amorphous phase of InGaZnO4 (3 K/ps quench), Ga atom (neighbours O at 1.87, 1.89, 1.93 and 2.01 Å; H at 1.71 Å; nearest metal Zn at 2.75 Å; 1.71 Å from the defect) at an O vacancy holding one H (charge +1; as H on metal; the missing O was bonded to 1 In, 1 Ga and 2 Zn; nearest metals Zn at 1.7 Å, Zn at 1.8 Å, Ga at 2.1 Å, In at 3.0 Å and Zn at 3.2 Å) / r²SCAN (remark: such values missed their lab check; a learned potential made the glass; includes a lasting rearrangement of the glass) / ⁷¹Ga quadrupolar coupling constant C_Q: 17.1 MHz / quadrupole asymmetry parameter η: 0.30